According to HSE, GaBa2SbS5 (space group Pnma) has a calculated bandgap energy of 3.06 eV.
According to HSE, C17H16ClCuN3O2 (space group P2_1) has a calculated bandgap energy of 2.94 eV.
According to HSE, Ag14Sn2Te9 (space group P-1) has a calculated bandgap energy of 0.82 eV.
At the HSE level, Zr2MnNa5F15 (space group Cmcm) shows a calculated bandgap energy of 5.47 eV.
According to HSE, C6H5N3 (space group P2_1/m) has a calculated bandgap energy of 3.91 eV.
According to HSE, LaKTeSe (space group R3m) has a calculated bandgap energy of 2.37 eV.
According to r²SCAN, ZnCuGe2O6 (space group C2/c) has a calculated bandgap energy of 1.16 eV.
At the GW (G₀W₀@r2SCAN) level, SI2O6 (space group C2/c) shows a calculated bandgap energy of 3.77 eV.
According to r²SCAN, AlGa4Ca5 (space group P4/mmm) has a calculated bandgap energy of 0.00 eV.
At the HSE level, HfSrO3 (space group P4/mbm) shows a calculated bandgap energy of 5.31 eV. When HfSrO3 (cubic perovskite, Pm-3m) is measured, the band gap is 6.1 eV.
According to HSE, Au6PdMg2 (space group C2/m) has a calculated bandgap energy of 0.00 eV.
At the HSE level, NaLi2N2H3 (space group Pm) shows a calculated bandgap energy of 2.50 eV.
According to GW (G₀W₀@r2SCAN), Al2Ag2Se3S (space group C2) has a calculated bandgap energy of 2.81 eV.
At the r2SCAN+U level, MoSnRbF6 (space group Imma) shows a calculated bandgap energy of 2.94 eV.
At the HSE level, ScYS2 (space group R3m) shows a calculated bandgap energy of 0.00 eV.
According to HSE, ScTeS (space group Cmcm) has a calculated bandgap energy of 0.00 eV.
According to r²SCAN, AlPtSc2 (space group P4/mmm) has a calculated bandgap energy of 0.00 eV.
At the HSE level, Rb3La2BiSe6 (space group C2/m) shows a calculated bandgap energy of 3.28 eV.
At the r2SCAN+rVV10 level, BiAuRb2 (space group Cmcm) shows a calculated bandgap energy of 1.26 eV.
According to r²SCAN, SnAg (space group P6_3/mmc) has a calculated bandgap energy of 0.00 eV.
At the r²SCAN level, La8Ru2C (space group C2/m) shows a calculated bandgap energy of 0.00 eV.
According to r2SCAN+U, Co2Ni2Li3O8 (space group P-1) has a calculated bandgap energy of 0.48 eV.
According to HSE, RhCd2K3O6 (space group C2/m) has a calculated bandgap energy of 0.91 eV.
At the HSE level, C5H6N2 (space group P2_12_12_1) shows a calculated bandgap energy of 4.61 eV.